Calculated properties

* LiAsSe<sub>2</sub> (space group R-3m): r2SCAN+rVV10 magnetic moment 0.00 μB per atom
* Mo<sub>2</sub>Si<sub>2</sub>O<sub>7</sub> (space group P2<sub>1</sub>/c): r2SCAN+U magnetic moment 0.00 μB per atom